{"formula": "GaN", "sg": "#216", "case": "intrinsic SF on (111)", "xc": "DFT (r2SCAN)", "excess volume per unit fault area, ΔV/A [Å]": -0.009, "potential energy offset for electrons across the fault, cation-face side minus anion-face side [eV]": 0.177}
{"formula": "SiC", "sg": "#216", "case": "intrinsic SF on (111), under 3% compressive strain along the plane's normal, counting the work against that constant stress", "xc": "DFT (r2SCAN)", "excess volume per unit fault area, ΔV/A [Å]": 0.015, "potential energy offset for electrons across the fault, cation-face side minus anion-face side [eV]": 0.341}
{"formula": "AlN", "sg": "#186", "case": "deformation-type intrinsic stacking fault (I2) on (0001), with 10×10²⁰ free electrons per cm³", "xc": "DFT (r2SCAN)", "excess volume per unit fault area, ΔV/A [Å]": 0.005}